First-principles data

* C54 TiSi2 in Fddd: PBEsol density of electronic states g(E) within roughly 0.2 eV on either side of the Fermi level 0.374 states/eV per atom
* MoNiSi in F-43m: r2SCAN density of electronic states g(E) within roughly 0.2 eV on either side of the Fermi level 0.480 states/eV per atom, ⟨v_F⟩ 1.965 10⁵ m/s, spin polarisation of the electronic states near the Fermi level 31.30 %, maximum site-projected spin moment 1.274 μB
* B2 cobalt aluminide in Pm-3m, external pressure of 6 GPa: PBEsol density of electronic states g(E) within roughly 0.2 eV on either side of the Fermi level 0.380 states/eV per atom, ⟨v_F⟩ 3.067 10⁵ m/s, m.p. 2479 K [measured: CoAl (Pm-3m) at ambient pressure: melting point = 1648 °C]
* fluorite-type cobalt disilicide in Fm-3m: r2SCAN density of electronic states g(E) within roughly 0.2 eV on either side of the Fermi level 0.321 states/eV per atom, ⟨v_F⟩ 7.870 10⁵ m/s
* Pt3Ag in Pm-3m, on the lattice of Pt3Sn: PBE density of electronic states g(E) within roughly 0.2 eV on either side of the Fermi level 0.998 states/eV per atom, ⟨v_F⟩ 3.927 10⁵ m/s
* simple cubic tin: WC density of electronic states g(E) within roughly 0.2 eV on either side of the Fermi level 0.569 states/eV per atom
* Si3CGe2 in P3m1, ε_biax = -0.5% in the (10-10) plane: vdW-DF density of electronic states g(E) within roughly 0.2 eV on either side of the Fermi level 0.099 states/eV per atom
* NbMoN2 in P-6m2, [0001]–[1-100] shear strain: +6.75%: r2SCAN density of electronic states g(E) within roughly 0.2 eV on either side of the Fermi level 0.400 states/eV per atom, strain-induced change in total energy 39.07 meV/atom, shear stress 17.66 GPa
* CdCu2O3 in I-4m2: PBEsol density of electronic states g(E) within roughly 0.2 eV on either side of the Fermi level 0.519 states/eV per atom, spin polarisation of the electronic states near the Fermi level -37.46 %, maximum site-projected spin moment 0.562 μB
* CoNi3Si4 in Pm: PBEsol density of electronic states g(E) within roughly 0.2 eV on either side of the Fermi level 0.279 states/eV per atom
* Hf3Nb3C4 in P3m1: r2SCAN density of electronic states g(E) within roughly 0.2 eV on either side of the Fermi level 0.589 states/eV per atom
* WSe3 (tungsten triselenide) in Pm-3m: PBEsol density of electronic states g(E) within roughly 0.2 eV on either side of the Fermi level 0.731 states/eV per atom